crystal, space group, case, method, result
LiTlHfF6, "P-31c, No. 163", -, DFT-r2SCAN, EFG Vzz (Hf) 4.28 ×10²¹ V/m²; EFG asymmetry parameter η at the Hf site 0.00; Hf NQCC (absolute value) 349 MHz; highest nuclear quadrupole resonance frequency of hafnium 74.7 MHz; EFG Vzz (F) 2.58 ×10²¹ V/m²; EFG asymmetry parameter η at the F site 0.31
C7H9Cl3GaN, P-1, -, r2SCAN+rVV10, ΔHf -0.38 eV atom⁻¹
Ag2CuPuO6, C2/m, -, r2SCAN+U, site-resolved magnetic moment (Ag) -0.12 μ_B; site-resolved magnetic moment (Cu) 0.32 μ_B; site-resolved magnetic moment (Pu) 1.32 μ_B
ScFeRu, "Imma, No. 74", -, DFT-r2SCAN, real permittivity ε′ at 633 nm -5.4; imaginary part of the dielectric function at 633 nm 26
LaRh4Cu, "P-6m2, No. 187", -, DFT-r2SCAN, hyperbolic window width 0.00 eV; absorptive part ε2 of the interband dielectric function averaged from 800 to 2500 nm 52
Ag2PO3F, C2/c, -, DFT-r2SCAN, density-of-states mass of conduction electrons 0.48 m_e; electron effective density of states (Nc) at 300 K 8.4e+18 cm^-3; energy separation to the next conduction band 0.51 eV; mh* 8.0 m_e; mdh* 13 m_e; effective DOS Nv (T = 300 K) 1.1e+21 cm^-3
LaPd2Sn2, "C2/m, No. 12", -, DFT-r2SCAN, density of states at the Fermi energy including spin-orbit interaction 0.51 per eV per atom
Hf4RhCu, "P4/mmm, No. 123", -, DFT-r2SCAN, occupation n_5d per Hf atom 3.1; occupied Hf 5d band center relative to the Fermi level -1.85 eV; occupation n_4d per Rh atom 8.3; occupied Rh 4d band center relative to the Fermi level -3.19 eV; occupation n_3d per Cu atom 9.7; occupied Cu 3d band center relative to the Fermi level -3.39 eV
HfPd5, Cmmm, -, DFT-r2SCAN, bulk modulus 185 GPa
CrPt9Sb2, P4/mmm, 121Sb Mössbauer spectrum, DFT-r2SCAN, chemical isomer shift of antimony with respect to InSb 0.63 mm/s; antimony nuclear quadrupole coupling e²Qq -0.54 mm/s; EFG Vzz (Sb) 1.22 ×10²¹ V/m²; EFG asymmetry parameter η at the Sb site 0.00
ScZr2Ti2, P4/mbm, -, DFT-r2SCAN, average Bader volume of Sc 14.2 Å³; average Bader volume of Zr 23.8 Å³; average Bader volume of Ti 22.4 Å³
BaCaMg2Ge2, "P-3m1, No. 164", -, DFT-r2SCAN, EFG Vzz (Ge) 1.07 ×10²¹ V/m²; EFG asymmetry parameter η at the Ge site 0.00; Ge NQCC (absolute value) 5.08 MHz; highest nuclear quadrupole resonance frequency of germanium 0.846 MHz
BaIn2Si2, "Cmcm, No. 63", -, DFT-r2SCAN, "resistivity × MFP, worst axis 69.6 ×10⁻¹⁶ Ω m²"
NiIrSi, "F-43m, No. 216", -, DFT-r2SCAN, average volume per atom 13.4 Å^3/atom
Hf2Ni6Al, "P-3m1, No. 164", -, DFT-r2SCAN, Im ε_inter at ħω = 3 eV 13; Im ε_inter at ħω = 5 eV 7.2
Rb3Ce2YSe6, "C2/m, No. 12", -, r2SCAN+rVV10, average volume per atom 32.0 Å^3/atom
YTiO3Br, "C2/m, No. 12", -, DFT-r2SCAN, EFG Vzz (Br) -3.44 ×10²¹ V/m²; EFG asymmetry parameter η at the Br site 0.88; Br NQCC (absolute value) 25.7 MHz; highest nuclear quadrupole resonance frequency of bromine 14.4 MHz
Hf3Mn4P4, Immm, -, DFT-r2SCAN, G 94.4 GPa; elastic modulus 230 GPa; Poisson coefficient 0.22; mass density 9.34 g/cm3; inverse volume compressibility 134 GPa; universal anisotropy index A^U 0.26
Rb3HSe2O8, C2/c, -, DFT-r2SCAN, B/G 2.04; longitudinal acoustic velocity 3.24 km s⁻¹; transverse sound velocity 1.77 km s⁻¹; average sound velocity 1.97 km s⁻¹; Debye temperature 227 K; minimum lattice thermal conductivity 0.57 W/m·K
MgInSb, "Pnma, No. 62", -, DFT-HSE06, calculated band gap 0.33 eV
Ra2FeNpO6, "I4/mmm, No. 139", -, r2SCAN+U, nearest-neighbour bond length d(Fe–O) 2.04 Å; nearest-neighbour bond length d(Np–O) 2.06 Å; nearest-neighbour bond length d(Ra–O) 2.99 Å
LaCeO2Te, "I4mm, No. 107", -, DFT-r2SCAN, average Bader volume of La 20.2 Å³; average Bader volume of Ce 19.7 Å³; average Bader volume of O 13.6 Å³; average Bader volume of Te 43.0 Å³
Y5Ir2Te2, "Cmce, No. 64", -, r2SCAN+rVV10, 4d-projected local density of states at the Fermi level per eV per yttrium atom 0.58; 5d-projected local density of states at the Fermi level per eV per iridium atom 0.14; 5s-projected local density of states at the Fermi level per eV per tellurium atom 0.007; 5p-projected local density of states at the Fermi level per eV per tellurium atom 0.081
Hf3Rh2Pd, "P4/mmm, No. 123", -, DFT-r2SCAN, Im ε_inter at ħω = 3 eV 6.6; Im ε_inter at ħω = 5 eV 12
Ti4NbCo, "C2/m, No. 12", -, DFT-r2SCAN, EFG Vzz (Nb) 4.40 ×10²¹ V/m²; EFG asymmetry parameter η at the Nb site 0.15; Nb NQCC (absolute value) 34.1 MHz; highest nuclear quadrupole resonance frequency of niobium 5.67 MHz; EFG Vzz (Co) 1.85 ×10²¹ V/m²; EFG asymmetry parameter η at the Co site 0.71
CsRbIrF6, "P312, No. 149", -, r2SCAN shifted to the HSE06 gap, calculated onset energy in excess of the band gap Eg 3.09 eV; optical absorption edge at 10 μm⁻¹ (direct transitions only) 5.87 eV; coefficient of direct absorption for 589 nm light 0.00 per μm; ideal solar cell efficiency for a 0.5 μm thick absorber with direct absorption only 1.0 %
Pd3AuSn2, P-3m1, -, DFT-r2SCAN, D(EF) 0.38 per eV per atom
C16H28N2O10PtS4, "P-1, No. 2", -, r2SCAN+rVV10 shifted to the HSE06 gap, refractive index at 589 nm at 31° to the c axis 1.68; refractive index at 589 nm for light polarized at 52° to b 1.84; refractive index at 589 nm for light polarized at 27° to a 2.64
Sr3IrIn3, "C2/m, No. 12", -, DFT-r2SCAN, plasma energy ħω_p 2.92 eV; √⟨v_F²⟩ 4.07 ×10⁵ m/s; ρ0 × λ 26.2 ×10⁻¹⁶ Ω m²; minimum unscreened plasma frequency 1.67 eV; Drude plasma energy (maximum over directions) 4.12 eV; ρλ product along the best axis 14.2 ×10⁻¹⁶ Ω m²
Mn4AuS8, "F-43m, No. 216", -, r2SCAN+SOC, Au orbital moment for magnetization along the a axis 0.044 μ_B; Mn orbital moment for magnetization along the a axis -0.004 μ_B
KCmS2, R-3m, -, r2SCAN+rVV10, centroid of the occupied S 3p PDOS (E_VBM = 0) -1.64 eV
Cs3Rb4NaBr8, "R-3m, No. 166", -, r2SCAN+SOC, r2SCAN gap with SOC 4.60 eV